DFT results

With r2SCAN meta-GGA, we obtain for the I2 stacking fault on (0001) in a random wurtzite Ga0.833Sc0.167N alloy (without solute segregation) an expansion normal to the fault of 0.049 Å.
Calculations on the coherent twin boundary on (111) in AlAs (F-43m) (a rotation twin, under 3% compressive strain along the plane's normal, counting the work against that constant stress) with r2SCAN meta-GGA yield an expansion normal to the fault of 0.014 Å and a step in an electron's potential energy across the fault (going towards the cation face) of 0.036 eV.
With r2SCAN meta-GGA, we obtain for the antiphase boundary on (110) in CoAl (Pm-3m) (1/2[1-11] shift plus lateral slip off the ideal position, compressed 3% perpendicular to the plane, including work done against that constant load) (remark: rough) an expansion normal to the fault of 0.16 Å.
Calculations on the intrinsic stacking fault on (111) in a random fcc Cu0.25Au0.75 alloy (without segregation) with r2SCAN meta-GGA (remark: rough) yield an expansion normal to the fault of 0.04 Å.
With r2SCAN meta-GGA, we obtain for the I3 (T2) stacking fault on (0001) in InAs (P6_3mc) an expansion normal to the fault of -0.025 Å and a step in an electron's potential energy across the fault (going towards the cation face) of -0.025 eV.
Calculations on the (111) γ-surface point halfway along 1/6[11-2] in a random fcc Cu0.75Ag0.25 alloy (without solute segregation) with r2SCAN meta-GGA (remark: rough) yield an expansion normal to the fault of 0.06 Å.
Calculations on the I2 stacking fault on (0001) in ZnO (P6_3mc) (at an electron carrier density n_e of 10×10^20 cm^-3) with r2SCAN meta-GGA yield an expansion normal to the fault of 0.02 Å.
With r2SCAN meta-GGA, we obtain for the inclusion of four hexagonally stacked layers on (111) in Pt (Fm-3m) (both faces together) (remark: rough) an expansion normal to the fault of 0.19 Å.
Calculations on the inversion domain boundary of the type IDB* on (10-10) in SiC (P6_3mc) with r2SCAN meta-GGA yield an expansion normal to the fault of 0.028 Å.
With r2SCAN meta-GGA, we obtain for the I1 stacking fault on (0001) in Ge (P63/mmc) an expansion normal to the fault of -0.028 Å.
With r2SCAN meta-GGA, we obtain for the coherent twin boundary on (10-11) in Re (P63/mmc) (remark: rough) an expansion normal to the fault of 0.03 Å.
Calculations on the I1 stacking fault on (0001) in CdS (P6_3mc) (ε_∥ = +2% (biaxial, in-plane, tension positive)) with r2SCAN meta-GGA yield an expansion normal to the fault of 0.013 Å and a step in an electron's potential energy across the fault (going towards the cation face) of -0.064 eV.
With r2SCAN meta-GGA, we obtain for the extrinsic stacking fault on (111) in Ru (Fm-3m) (remark: rough) an expansion normal to the fault of -0.08 Å.
With r2SCAN meta-GGA, we obtain for the inclusion of four cubically stacked layers on (0001) in AlN (P6_3mc) (both interfaces combined) an expansion normal to the fault of 0.139 Å and a step in an electron's potential energy across the fault (going towards the cation face) of -1.146 eV.
Calculations on the midpoint of the slip by 1/6[11-2] on (111) in a random fcc Au0.5Pd0.5 alloy (without segregation) with r2SCAN meta-GGA (remark: rough) yield an expansion normal to the fault of 0.08 Å.
With r2SCAN meta-GGA, we obtain for the intrinsic stacking fault on (111) in GaAs (F-43m) (in-plane biaxial strain of −2% (negative = compressive)) an expansion normal to the fault of 0.023 Å and a step in an electron's potential energy across the fault (going towards the cation face) of -0.011 eV.
With r2SCAN meta-GGA, we obtain for the intrinsic stacking fault on (111) in a random diamond-cubic Si0.667Ge0.333 alloy (without solute segregation) an expansion normal to the fault of 0.039 Å.
With r2SCAN meta-GGA, we obtain for the I2 stacking fault on (0001) in GaN (P63mc) (in a short supercell) an expansion normal to the fault of 0.011 Å.
With r2SCAN meta-GGA, we obtain for the superlattice intrinsic stacking fault on (111) in TiAl (P4/mmm) (displacement vector 1/6[11-2]) (remark: rough) an expansion normal to the fault of -0.02 Å.
With r2SCAN meta-GGA, we obtain for an intrinsic stacking fault parallel to (111) in randomly alloyed cubic (zinc-blende) Ga0.5Al0.5As (without solute segregation) an expansion normal to the fault of 0.03 Å.
With r2SCAN meta-GGA, we obtain for the midpoint of the slip by 1/6[11-2] on (111) in a random fcc Ag0.75Pd0.25 alloy (without segregation) (remark: rough) an expansion normal to the fault of 0.06 Å.
With r2SCAN meta-GGA, we obtain for the antiphase boundary on (110) in InP (F-43m) (slid off the ideal structure parallel to the fault plane, biaxially compressed by 2% in that plane) an expansion normal to the fault of 0.004 Å.
Calculations on the inversion domain boundary of Holt's type on (10-10) in InN (P6_3mc) (after in-plane rigid-body translation from the ideal configuration) with r2SCAN meta-GGA yield an expansion normal to the fault of 0.072 Å.
With r2SCAN meta-GGA, we obtain for the extrinsic stacking fault on (111) in GaSb (F-43m) an expansion normal to the fault of 0.024 Å and a step in an electron's potential energy across the fault (going towards the cation face) of -0.017 eV.